DFT results

* GdMnSb2O8 (P2, No. 3): PBEsol (remark: doubtful: the cell and its end members may not have kept one structure) enthalpy of mixing ΔH_mix from the P2/c end members GdSbO4 and MnSbO4 59.79 meV/atom